Computed values

GaP, Ga self-interstitial, in its lowest form at each charge | r2SCAN (remark: not checked against measurements) | elastic dipole P at charge +2, Fermi level at the valence band maximum, with P$_{ij}$ = P δ$_{ij}$ (positive for expansion of the host) 12.3 eV
Pt, Zn at a substitutional site | PBEsol (remark: this method missed its lab check) | isotropic elastic dipole (positive for lattice expansion) -3.3 eV
GaAs, antisite As on the Ga sublattice, in its lowest form at each charge | DD-r2SCAN | elastic dipole P at charge 0, with P$_{ij}$ = P δ$_{ij}$ (positive for expansion of the host) 5.2 eV
MgO, Mg-site Ti, in its lowest form at each charge | DD-r2SCAN (remark: not checked against measurements) | elastic dipole P at charge +2, Fermi level at the valence band maximum, with P$_{ij}$ = P δ$_{ij}$ (positive for expansion of the host) 3.2 eV
Si, W interstitial, in the lowest form on its migration path | HSE06 (remark: the same calculation in r2SCAN missed its lab check) | elastic dipole P at charge 0, with P$_{ij}$ = P δ$_{ij}$ (positive for expansion of the host) 1.5 eV
Nb (space group Im-3m), Cd on Nb's site | PBEsol (remark: this method missed its lab check) | isotropic elastic dipole (positive for lattice expansion) 1.9 eV
Ge, N at a substitutional site, in its lowest form at each charge | r2SCAN | elastic dipole P at charge 0, with P$_{ij}$ = P δ$_{ij}$ (positive for expansion of the host) -9.7 eV
face-centered cubic Co, vanadium at a substitutional site | RPBE (remark: this method missed its lab check) | isotropic elastic dipole (positive for lattice expansion) 1.4 eV
fluorite-type NiSi$_2$, Ni-site Cd | PBEsol (remark: not checked against measurements) | isotropic elastic dipole (positive for lattice expansion) 21.1 eV
zinc-blende SiGe (space group F$\bar{4}$3m), Fe interstitial, an ordered alloy, in its lowest form at each charge | DD-r2SCAN (remark: not checked against measurements) | elastic dipole P at charge 0, with P$_{ij}$ = P δ$_{ij}$ (positive for expansion of the host) 1.3 eV
Rh, vanadium at a substitutional site | r2SCAN (remark: the same calculation in PBEsol missed its lab check) | isotropic elastic dipole (positive for lattice expansion) -1.6 eV
B2 AlNi (space group Pm$\bar{3}$m), Ni-site P | PBEsol (remark: not checked against measurements) | isotropic elastic dipole (positive for lattice expansion) 5.4 eV